First-principles data

Pt(111) with adsorbed NH2N
functional: rev-vdW-DF2
shortest bond from adsorbate N to surface Pt: 2.02 Å
N-N bond length within the adsorbate: 1.36 Å
N-H bond length within the adsorbate: 1.02 Å